DFT results

- Au$_2$Na$_3$I [P4/mmm]: r2SCAN formation energy per atom -0.60 eV per atom
- OsSrRb$_2$O$_6$ [Fm$\bar{3}$m]: MACE-MPA-0 (machine-learned potential) formation energy per atom -1.80 eV per atom
- CsCaTlF4 [I4mm]: r2SCAN formation energy per atom -3.16 eV per atom
- HfLiRbF$_6$ [P312]: PET-MAD-S 1.6 (machine-learned potential) formation energy per atom -3.70 eV per atom
- BaHfV2O8 [P-3m1]: HSE06 formation energy per atom -2.98 eV per atom
- Sn$_3$ZrS$_7$Se [R3m]: PBEsol formation energy per atom -0.66 eV per atom
- La4RuIr [Cmmm]: HSE06 (remark: doubtful: it includes the strain energy of another functional's geometry) formation energy per atom -0.51 eV per atom
- GeSi3C6 [Cm]: r2SCAN formation energy per atom 0.53 eV per atom